Task: estimate the HISS result for a near-interface Si DB (back bonds to 2 Si + 1 O) in HfO2/SiO2/Si(001) model 2 (0.5 Å into the Si from interface 4, the lower (001) face of Si against SiO2, total charge 0, reaction: Si• + H2 → Si-H + H) (remark: one path at one site in one model; the same calculation in HSE06 missed its lab check).
Answer: reaction energy from separated reactants to separated products 0.82 eV

Q: What does r2SCAN+rVV10 give for the reaction O-SiH(OH)2* + H2O → O-Si(OH)3* + H2 (co-reactant's ligand exchange; following O-H* + SiH(NMe2)3 → O-SiH(NMe2)2* + HNMe2 and then O-SiH(NMe2)2* + H2O → O-SiH(NMe2)(OH)* + HNMe2 and then O-SiH(NMe2)(OH)* + H2O → O-SiH(OH)2* + HNMe2; the grafted Si is bonded to one O of the surface) on (101)-oriented alpha-cristobalite SiO2 with a silanol number of 4.9 OH/nm2 (all single silanols) (A_cell = 1.63 nm²) (remark: not checked against measurements)?
A: The adsorption energy before reaction (negative if bound) is -0.77 eV, the reaction energy (from the separated reactants to the separated products) is -0.91 eV, the reaction energy (from the separated reactants to the separated products, at the best site found) is -1.07 eV, the reaction energy (from the separated reactants to the adsorbed products, before desorption) is -1.01 eV and the desorption energy of the gaseous product is 0.10 eV.

Q: What does r²SCAN give for a Pd atom occupying a Dy lattice site in cubic Dy2O3 (8a site, CN = 6 (O), d_avg = 2.28 Å)?
A: The distance from the Pd atom to its nearest neighbour, O (charge -3) is 2.08 Å and the displacement of the Pd atom from the lattice site (charge -3) is 1.28 Å.

Task: estimate the harmonic transition-state theory on rev-vdW-DF2 result for the reaction PtF6* + Si* → PtF5* + SiF* on Pt(111) (remark: this method missed its lab check on barriers; the saddle is only one stage's, and another may be higher; DFT didn't follow the whole path).
Answer: log10 of the backward rate constant in s⁻¹ (300 °C, per site at unit coverages) -11.1

Q: What does r²SCAN give for dissolved Na in RuSi (space group Pm-3m) (rich limits set by the pure elements or spontaneous vacancies, ignoring other compounds) (remark: not checked against measurements)?
A: The equilibrium activation energy of diffusion as an interstitial, from its most stable site (Ru-rich) is 9.83 eV and the equilibrium activation energy of diffusion as an interstitial, from its most stable site (Si-rich) is 9.56 eV.

Q: What does binary-encounter-Bethe (BEB) theory on Hartree-Fock orbitals with an ωB97M-V threshold give for gaseous MoCl5(hmds) (name: (bis(trimethylsilyl)amido)pentachloromolybdenum) (remark: not checked against measurements)?
A: The electron-impact ionization rate coefficient (Maxwellian electrons, kT = 2 eV) is 7.4e-16 m³/s, the electron-impact ionization rate coefficient (Maxwellian electrons, kT = 3 eV) is 7e-15 m³/s, the electron-impact ionization rate coefficient (Maxwellian electrons, kT = 5 eV) is 5.1e-14 m³/s and the electron-impact ionization rate coefficient (Maxwellian electrons, kT = 10 eV) is 2.9e-13 m³/s.

Q: What does RPBE//rev-vdW-DF2 give for the reaction NH3* + I* → NH2* + HI* on Mo(321) precovered with 6.3 I per nm² (1.11 nm² cell) (remark: not checked against measurements; an adsorbed state may be short-lived)?
A: The reaction energy (each species adsorbed separately) is 1.23 eV.

Q: What does r2SCAN on r2SCAN+rVV10 geometries give for the adsorbed product of the step O-H* + InMe3 → O-InMe2* + CH4 on Ge(100)-(2×1), with one OH and one H on each dimer, and every OH on the same side of the row (coverage 0.78 per nm²) (remark: the product may have lower forms)?
A: The shift of the vacuum level by the adsorbate (relative to the adsorbate-free surface) is -0.23 eV.

Task: estimate the HSE06 on r2SCAN geometries result for an O atom (bonded to 2 In, 1 Ga and 1 Zn; to 1 In, 1 Ga and 1 Zn without the defect; 3.84 Å from the defect) at interstitial H (charge -1; as a hydroxyl; nearest metals Zn at 2.3 Å, Zn at 2.4 Å, In at 3.0 Å, Ga at 3.0 Å and In at 3.0 Å) in amorphous InGaZnO4 generated with a cooling rate of 270 K/ps (remark: such values missed their lab check; a learned potential made the glass; metals trap two of the electrons, and in HSE06 such forms are almost never as stable as charge +1).
Answer: quadrupole coupling C_Q of ¹⁷O 3.84 MHz

Q: What does r²SCAN give for polar Pca2₁ Hf0.5Zr0.5O2 containing Sc on 12.5% of cation sites together with compensating O-site vacancies on 3.12% of O sites ((111) layer under equibiaxial strain of -2%, one Hf14Zr14Sc4O62 special quasi-random cell, domain-wall-free polarization reversal through the tetragonal phase) (remark: the same calculation in r2SCAN+rVV10 missed its lab check; the polar phase is strongly distorted; real films switch at far lower fields)?
A: The intrinsic coercive field from the path's steepest slope (forward) is 4.2 MV/cm and the intrinsic coercive field from the path's steepest slope (backward) is 3.5 MV/cm.

Task: estimate the optB88-vdW//rev-vdW-DF2 result for the reaction Co(acac)3* → Co(acac)2* + acac* on Si-terminated CoSi2(111) precovered with 16.1 Si per nm² (1.49 nm² cell, acac: acetylacetonate) (remark: the same calculation in rev-vdW-DF2 missed its lab check on clean surfaces' barriers; the barrier may be far too high, as the path may not begin at the reactant's lowest pose; DFT didn't follow the whole path; it binds differently on the clean surface; the clean surface's value is doubtful).
Answer: energy of the transition state less that on the clean surface, both relative to the gas 0.28 eV

Q: What does rev-vdW-DF2 on r2SCAN+rVV10 geometries give for the reaction B-N + H2S → B-SH + H-N of one molecule with one B-N bond in threefold-coordinated (sp²) amorphous BN (for one 1.41 Å B–N bond chosen for its low-energy transition state, attacked B coordinated by 3 N, leaving N by 3 B, B–N–B angles 112° and 123° to that bond) (remark: not checked against measurements; the glass is a bond-switching model)?
A: The energy of the molecule beside the bond before it reacts (relative to the free gas and the empty glass) is -0.49 eV.

Q: What does DD-r2SCAN give for As on Si's site next to a vacancy of Si in 4H-SiC (space group P63mc) (on the hexagonal site of Si and the quasi-cubic site of Si, net spin 3 μB at charge 0 and 2 μB at charge -1, in a metastable form at charge -1) (remark: the same atoms are lower as another defect; the spin is unsure; such barriers missed their lab check, and real ones can be far lower)?
A: The Marcus capture barrier (electron capture at charge 0) is 0.92 eV and the Marcus capture barrier (hole capture at charge -1) is 2.37 eV.

Task: estimate the ωB97M-V/SMD//B3LYP-D4 result for the aqueous cleavage of the Sn-O bond of Sn(OH)3-OSn(OH)2CH3 (a cluster model of a tin-oxo resist) by H2O2 (keeping its O-O bond) (1 M etchant, 3 more waters treated explicitly, bond from the metal to the incoming group forms first) (remark: this method missed its lab check; includes the metal's uptake of water; the metal may hold too few waters; forms with a further bridge, which can be much lower, were left out).
Answer: electronic energy of the reactant complex relative to the separated reactants -133.0 kJ/mol, electronic energy of the first transition state relative to the separated reactants (Sn-O forms) -103.3 kJ/mol, electronic energy of the second transition state relative to the separated reactants (H transfer) -107.5 kJ/mol and electronic energy of the second intermediate relative to the separated reactants (with the bond whole and a new group other than water on the metal) -123.4 kJ/mol

Task: estimate the r2SCAN+rVV10 result for a C atom (bonded to 3 H and C; C-C 1.51 Å) of intact adsorbed acetylacetone (enol) on bare diamond(100), with symmetric dimers (2×1) (θ = 0.99 nm⁻²) (remark: at best metastable, as a reacted form is lower).
Answer: bond length C-H 1.09 Å and height above the adsorbate-free surface's top heavy atom 2.1 Å

Q: What does LDA give for a bilayer of H-WSTe (S-W-Te from the bottom) on H-WSTe (Te-W-S from the bottom) in AbA BcB stacking (anion positions in capital letters, lowest atomic plane first) (remark: not checked against measurements)?
A: The interlayer spacing between the facing atomic planes is 2.828 Å, the electrostatic potential step (vacuum above minus below) is -113.0 mV, the interlayer shear mode of rigid layers is 17.2 cm-1, the interlayer breathing mode of rigid layers is 28.0 cm-1, the splitting of the top two valence bands at K is 115 meV and the mean electrostatic potential at the upper layer's atoms minus the lower's is -112.2 mV.

Q: What does LAK on r2SCAN geometries give for a Zn atom (bonded to 5 O; 2.56 Å from the defect) at an O vacancy with one H 2.1 Å away (charge -1; as H on metal; the missing O was bonded to 1 Ga and 2 Zn; the metals nearest to the vacant site are Ga at 1.5 Å, Zn at 1.6 Å, Zn at 1.9 Å, Ga at 3.3 Å and Zn at 3.4 Å) in amorphous mixed oxide of indium, gallium and zinc in the atomic proportions 1:1:4 (remark: such values missed their lab check; a learned potential made the glass; it may ionize in a larger cell; metals trap two of the electrons, and in HSE06 such forms are almost never as stable as charge +1)?
A: The quadrupole coupling C_Q of ⁶⁷Zn is 20.0 MHz.

Q: What does PBEsol ΔSCF on r2SCAN+rVV10 geometries give for a C atom (bonded to 3 H and Si; one of 3 alike) of intact adsorbed trimethyl(pyrrolidino)silane on (0001) face of ruthenium with 25% of its hcp hollows filled by oxygen in a 2×2 superstructure (θ = 0.99 nm⁻²) (remark: not checked against measurements; the hole is probably overscreened in this small cell; a charge-transfer final state, so the main line may lie higher)?
A: The core-level C 1s binding-energy shift (relative to C bonded to 3 H and Si in gaseous SiMe3(NC4H8), after adding the adsorbate-free surface's work function) is 0.34 eV.

Q: What does GGA-PBEsol give for wurtzite-type ZnO containing Al at 4.17% of cation sites and charge-balancing cation vacancies at 2.08% of cation sites (fully relaxed, single Zn45Al2O48 SQS) (remark: not checked against measurements; the gap is narrow, which makes responses unsure)?
A: The static permittivity perpendicular to c (at fixed strain) is 9.84 and the static permittivity along c (at fixed strain) is 10.60.

Q: What does DD-r2SCAN give for a N self-interstitial in AlN (N↑ − N↓ equivalent to 1 μB at q = -2 and 0 μB at q = -3) (remark: one charge is never the lowest (negative U))?
A: The transition level above valence band (-2/-3) is 4.72 eV and the transition level below conduction band (-2/-3) is 1.93 eV.

Q: What does r²SCAN give for AlTi (space group P4/mmm, no. 123) (L1₀, equal biaxial tensile strain in (110), normal direction relaxed) (remark: not checked against measurements; approximate; only a few wavevectors were tested)?
A: The true stress at the first instability (by a soft phonon) is 10.6 GPa and the engineering biaxial strain at the first instability is 5.2 %.

Q: What does optB88-vdW//rev-vdW-DF2 give for adsorbed Ta(CH3)2(NH)Cl on ε-TaN(10-11) (N termination) (remark: the same calculation in rev-vdW-DF2 missed its lab check; some starts fell apart, so it may be short-lived)?
A: The formation energy (against Ta(s), CH4(g), HCl(g), NH3(g) and H2(g)) is -3.84 eV.

Task: estimate the r2SCAN+rVV10 result for the etch reaction PdCl2(s) + 2 H2(g) → PdH2(g) + 2 HCl(g) of PdCl2 (bulk) (space group Pnnm).
Answer: overall reaction energy per atom removed 3.41 eV

Task: estimate the r²SCAN result for MgZnO2 (Pmc21) with Ce on 12.5% of the Mg sites (2.6×10²¹ cm⁻³) (ordered alloy, periodic array of neutral dopants, at the undoped r2SCAN lattice, no spin-orbit coupling) (remark: the same calculation in HSE06 missed its lab check).
Answer: calculated change in the band gap (undoped host with as many electrons in jellium) -0.062 eV, rise of the absorption edge (undoped host with as many electrons in jellium) 1.539 eV, optical effective mass (undoped host with as many electrons in jellium) 0.599 m_e and unscreened plasma energy (undoped host with as many electrons in jellium) 2.47 eV